We ran PET-MAD-S 1.6 (machine-learned potential) on In3GaP4 (space group Cm) (+0.5% uniaxial strain along [001]) and found that its atomic volume is 24.3 Å^3/atom.